DFT results

## Ruddlesden-Popper Ca2TiO4, stress-free
DFT-LDA results
remark: not checked against measurements
energy relative to 1 perovskite CaTiO3 + 1 rock-salt CaO: 179.0 meV per formula unit